Computed values

With MS0, we obtain for AuNO$_3$ (R3c) (constrained to the AgNO$_3$ lattice) (remark: doubtful: a control may not isolate what it is meant to, or may not be quite as described) a calculated band gap of 0.6 eV. With vdW-DF-cx, we obtain for HfZr$_3$Au$_2$ (P4mm) a heat of formation of -0.4 eV/atom. Calculations on Mo$_{2}$Te$_{8}$TiW (Pmm2, orthorhombic) with mBEEF (remark: doubtful: the cell's symmetry or starting geometry may have kept it from a lower structure) yield a density of states N(E) averaged over approximately E$_F$ ± 0.4 eV of 0.464 states/eV per atom. With DFT (r2SCAN), we obtain for Hf$_5$Ag (P4/mmm) a V/N of 21 A^3/atom. Calculations on V4SnB2Se (P-6m2) with PET-MAD-S 1.6 (machine-learned potential) yield an elastic stiffness c44 of 129.2 GPa, a VRH Poisson's ratio of 0.206, a v$_L$ (polycrystal) of 6.556 km/s, a transverse wave speed c$_T$ in a polycrystalline solid of 3.988 km/s and a Debye temperature from elastic wave velocities of 554.2 K. Calculations on K$_4$NaAg$_3$O$_4$ (I$\bar{4}$2m) with hybrid DFT (HSE06) yield a calculated band gap of 1.6 eV. With DFT (r2SCAN), we obtain for Ba2LaTaO6 (R-3) (-3% biaxial strain in the (0001) plane, other dimensions held) a total (electronic + ionic) dielectric constant of 39. In experiments on unstrained Ba2LaTaO6 (phase not stated), the static permittivity is 37.1 (ceramic, microwave frequency). Calculations on BeZn$_3$Se$_2$Te$_2$ (Pmm2) (external pressure of 4.5 GPa) with DFT (PBEsol) yield a V/N of 22 A^3/atom. With DFT (PBEsol), we obtain for Tl2SnPbSe3 (Cm) (remark: without LO-TO splitting) a maximum zone-center phonon frequency (no LO-TO splitting) of 168 cm⁻¹. With DFT (r2SCAN), we obtain for LaNi$_2$Al$_3$ (P6/mmm) a density of states N(E) averaged over approximately E$_F$ ± 0.2 eV of 0.639 states/eV per atom, an isotropically averaged Drude plasma energy of 4.907 eV, a ħω_p,ab of 4.834 eV, a Drude plasma energy ħω_p along the c axis of 5.049 eV, a directionally averaged resistivity–mean free path product of 11.24 10⁻¹⁶ Ω m² and a basal-plane resistivity scaling figure of merit (ρ$_{0λ}$) of 10.68 10⁻¹⁶ Ω m². With r2SCAN+rVV10, we obtain for Ru$_2$C (Pnnm) (constrained to the Co$_2$C lattice) a density of states N(E) averaged over approximately E$_F$ ± 0.2 eV of 0.777 states/eV per atom. With DFT (r2SCAN), we obtain for LaRu2Ga2B (P4/mmm) a basal-plane ρ$_e$-ph at 300 K of 26.59 μΩ-cm, a phonon contribution to the c-axis resistivity at 300 K of 26.69 μΩ-cm, an electron-phonon mass enhancement parameter λ of 0.164 and an electronic mean free path at T = 300 K of 12.50 nm. Calculations on Mg$_2$CdO$_3$ (P$\bar{6}$m2) with DFT (r2SCAN) yield a mass density of 4.508 g/cc, an average nearest-neighbor distance ⟨d$_{NN}$⟩ of 2.077 angstrom, a length of lattice vector a of 3.662 angstrom, a c of 13.26 angstrom and a mean bond length between the Cd site and its 5 nearest neighbours of 2.191 angstrom. With DFT (r2SCAN), we obtain for 10H-ZnS (P6$_3$mc) (under biaxial strain of -1.6% in the (0001) plane) a total (electronic + ionic) dielectric constant of 8. In the lab, unstrained ZnS (phase not stated) shows a static permittivity of 8.7 (polycrystal, static (0 Hz)). Calculations on CdIn2GeO6 (R-3) with hybrid DFT (HSE06) yield a calculated min. direct gap of 2.690 eV and a directionally averaged hole effective mass (harmonic mean) of 1.531 m0. With DFT (PBEsol), we obtain for MgPbHg$_2$S$_4$ (Cm) a V/N of 26 A^3/atom. With r2SCAN50, we obtain for Ca$_2$ZnO$_3$ (Pnma) a calculated min. direct gap of 7.971 eV. With HSE06+BSE, we obtain for YAl3O6 (R-3) a RI at 589 nm (incl. excitons) of 1.901. Calculations on HgSiF$_6$ (R$\bar{3}$) with PBEsol+D3 yield a heat of formation of -2.6 eV/atom. With DFT (r2SCAN), we obtain for Na$_4$BeAs$_2$ (R$\bar{3}$m) a heat of formation of -0.5 eV/atom. Calculations on Mo4Rh3Pt (Cmm2) with optPBE-vdW yield a density of states N(E) averaged over approximately E$_F$ ± 0.2 eV of 0.674 states/eV per atom. With hybrid DFT (HSE06), we obtain for BaSrAg$_2$Se$_3$ (Cm) a ΔE$_{mix}$ vs. C2/m Ba$_2$Ag$_2$Se$_3$ and C2/m Sr$_2$Ag$_2$Se$_3$ of 7.963 meV per atom. With DFT (PBEsol), we obtain for Al$_3$PSb$_2$ (I$\bar{4}$m2) (external pressure of 3 GPa) a V/N of 25 A^3/atom. With r2SCAN+rVV10, we obtain for AgNiAu$_3$Sn (R3m) (remark: doubtful: the cell and its end members may not have kept one structure) a ΔE$_{mix}$ vs. F$\bar{4}$3m AgNi$_4$Sn and F$\bar{4}$3m AgAu$_4$Sn of 26.36 meV per atom.